1. bulk solid MgO (space group Fm-3m), etch reaction MgO(s) + 2 Hacnac(g) → Mg(acnac)2(g) + H2O(g) (acnac = 4-iminopent-2-en-2-olate): rev-vdW-DF2//r²SCAN+rVV10 (remark: only r2SCAN+rVV10 has a lab check's verdict) overall reaction energy per atom removed 0.83 eV
2. hexagonal-phase La2O3(0001) hydroxylated to 10.0 OH groups/nm², reaction aniline → NHPh* + H* (by N-H scission), slab cell with a surface area of 1.20 nm²: r²SCAN+rVV10 (remark: this method missed its lab check on barriers; includes a rearrangement of the surface; the slab has a lower form; the surface has many forms, and lower ones may exist) activation barrier (from the adsorbed state) 0.36 eV